DFT results

LaCuSnS3 (P21/m)
functional: r2SCAN shifted to the HSE06 gap
refractive index at long wavelengths: 2.91
electronic permittivity: 8.47
refractive index at 589 nm: 3.37
birefringence at long wavelengths: 0.233
birefringence at 589 nm: 0.548
onset of direct absorption at 1 per μm: 1.99 eV